r²SCAN gives NiRhCuSn (F4̄3m, #216) a nearest neighbours (Ni–Sn) of 2.62 Å and a nearest neighbours (Rh–Cu) of 2.62 Å.
r²SCAN predicts that Rb₂CuV₂O₄(PO₄)₂ (P2₁/c, #14) has a nearest neighbours (P–O) of 1.52 Å, a nearest neighbours (V–O) of 1.62 Å, a nearest neighbours (Cu–O) of 1.92 Å and a nearest neighbours (Rb–O) of 2.86 Å.
r2SCAN+U predicts that BaCoWO₆ (C2, #5) has a nearest neighbours (Co–O) of 1.86 Å, a nearest neighbours (W–O) of 1.91 Å and a nearest neighbours (Ba–O) of 2.69 Å.
r2SCAN+rVV10 predicts that Tl₃La₂AcSe₆ (C2/m, #12) has a nearest neighbours (La–Se) of 3.02 Å, a nearest neighbours (Ac–Se) of 3.09 Å and a nearest neighbours (Tl–Se) of 3.30 Å.
r²SCAN gives RbRa₂BiO₅ (Immm, #71) a nearest neighbours (Bi–O) of 2.12 Å, a nearest neighbours (Ra–O) of 2.68 Å and a nearest neighbours (Rb–O) of 3.28 Å.
r2SCAN+U gives CuCdGe2O6 (C2/c) a nearest neighbours (Ge–O) of 1.74 Å, a nearest neighbours (Cu–O) of 1.88 Å and a nearest neighbours (Cd–O) of 2.24 Å.
r²SCAN gives Sc₂IrGa₃ (Fmmm, #69) a nearest neighbours (Ir–Ga) of 2.47 Å, a nearest neighbours (Sc–Ir) of 2.86 Å and a nearest neighbours (Sc–Ga) of 2.94 Å.
r²SCAN gives Fe₃RhPd₂ (Cmmm, #65) a nearest neighbours (Fe–Rh) of 2.61 Å and a nearest neighbours (Fe–Pd) of 2.65 Å.
r²SCAN gives Mg₈PdAu₂ (C2/m, #12) a nearest neighbours (Mg–Pd) of 2.69 Å and a nearest neighbours (Mg–Au) of 2.73 Å.
r2SCAN+rVV10 predicts that Ba2AgGaN (P21/m) has a nearest neighbours (Ga–N) of 1.88 Å, a nearest neighbours (Ag–Ga) of 2.63 Å and a nearest neighbours (Ba–N) of 2.66 Å.
r²SCAN predicts that MgAgInSn (Cm, #8) has a nearest neighbours (Ag–In) of 2.75 Å, a nearest neighbours (Ag–Sn) of 2.88 Å and a nearest neighbours (Mg–Ag) of 2.93 Å.
r2SCAN+rVV10 predicts that ordered K₂.₅Na₀.₅P (P6₃/mmc, #194) has a nearest neighbours (Na–P) of 2.65 Å, a nearest neighbours (K–Na) of 3.29 Å and a nearest neighbours (K–P) of 3.29 Å.
r²SCAN predicts that Ti2Mn2Fe2GaAl (P-4m2) has a nearest neighbours (Fe–Al) of 2.61 Å, a nearest neighbours (Mn–Ga) of 2.61 Å, a nearest neighbours (Ti–Fe) of 2.61 Å and a nearest neighbours (Ti–Mn) of 2.61 Å.
r²SCAN gives YScZn₆ (P4/mmm, #123) a nearest neighbours (Sc–Zn) of 2.73 Å, a nearest neighbours (Zn–Zn) of 2.73 Å and a nearest neighbours (Y–Zn) of 2.85 Å.
r2SCAN+U+rVV10 gives K₆Mn₃Br₁₄ (P3, #143) a nearest neighbours (Mn–Br) of 2.48 Å and a nearest neighbours (K–Br) of 3.20 Å.
r²SCAN predicts that La3Ni2IrZn3 (P-62m) has a nearest neighbours (Ir–Zn) of 2.62 Å, a nearest neighbours (Ni–Zn) of 2.85 Å and a nearest neighbours (La–Ni) of 2.96 Å.
r²SCAN gives ScIn(PO4)2 (I-4m2) a nearest neighbours (P–O) of 1.54 Å, a nearest neighbours (Sc–O) of 2.18 Å and a nearest neighbours (In–O) of 2.20 Å.
r²SCAN predicts that CuPdO₂ (Pmmm, #47) has a nearest neighbours (Cu–O) of 1.94 Å and a nearest neighbours (Pd–O) of 2.03 Å.
r²SCAN gives CrRuP (P6̄2m, #189) a nearest neighbours (Ru–P) of 2.32 Å and a nearest neighbours (Cr–P) of 2.49 Å.
r2SCAN+rVV10 gives C₄₆H₂₆Cl₆ (P1̄, #2) a nearest neighbours (C–H) of 1.08 Å, a nearest neighbours (C–C) of 1.39 Å and a nearest neighbours (C–Cl) of 1.77 Å.
r2SCAN+U gives RaFe2F7 (P-1) a nearest neighbours (Fe–F) of 1.88 Å and a nearest neighbours (Ra–F) of 2.71 Å.
r²SCAN gives NbPd₂Cu₂ (C2/m, #12) a nearest neighbours (Cu–Cu) of 2.63 Å and a nearest neighbours (Nb–Pd) of 2.66 Å.
r²SCAN gives LaNiPdAl (P-3m1) a nearest neighbours (Ni–Al) of 2.51 Å, a nearest neighbours (Pd–Al) of 2.57 Å and a nearest neighbours (La–Ni) of 2.74 Å.
r2SCAN+rVV10 gives Tl₂TiSb₂Se₆ (C2/m, #12) a nearest neighbours (Ti–Se) of 2.59 Å, a nearest neighbours (Sb–Se) of 2.82 Å and a nearest neighbours (Tl–Se) of 3.18 Å.
r²SCAN gives ScCuZn (Amm2, #38) a nearest neighbours (Cu–Zn) of 2.52 Å, a nearest neighbours (Zn–Zn) of 2.53 Å and a nearest neighbours (Sc–Cu) of 2.87 Å.
r2SCAN+rVV10 gives ZrInSb (P4/nmm, #129) a nearest neighbours (Zr–Sb) of 2.94 Å and a nearest neighbours (Zr–In) of 3.16 Å.
r²SCAN gives KVO₂F₂ (P2₁/m, #11) a nearest neighbours (V–O) of 1.60 Å, a nearest neighbours (V–F) of 1.84 Å and a nearest neighbours (K–F) of 2.60 Å.
r²SCAN predicts that Li2PbMgO4 (I-4m2) has a nearest neighbours (Mg–O) of 2.07 Å, a nearest neighbours (Pb–O) of 2.12 Å and a nearest neighbours (Li–O) of 2.17 Å.
r²SCAN predicts that ZnSnTeO₆ (P3̄1c, #163) has a nearest neighbours (Te–O) of 1.94 Å, a nearest neighbours (Sn–O) of 2.06 Å and a nearest neighbours (Zn–O) of 2.17 Å.
r²SCAN predicts that GdNiAl4Ge2 (R-3m) has a nearest neighbours (Ni–Al) of 2.38 Å, a nearest neighbours (Al–Ge) of 2.56 Å and a nearest neighbours (Gd–Ge) of 2.95 Å.
r2SCAN+rVV10 gives rock-salt scandium monoantimonide a nearest neighbours (Sc–Sb) of 2.93 Å.
r²SCAN gives CaPdZn₂ (Pnma, #62) a nearest neighbours (Pd–Zn) of 2.56 Å and a nearest neighbours (Ca–Pd) of 2.90 Å.